gaseous TiCl3(acac)⁺, doublet, cation of: (acetylacetonato)trichlorotitanium by ωB97X-D3(BJ) -> max. bond angle Cl-Ti-O 165 °, O–Ti–O interatomic angle 77 °
gaseous TiCl4(OH2)⁻, doublet, anion of: aquatetrachlorotitanium by ωB97X-D3(BJ) -> max. bond angle Cl-Ti-O 174 °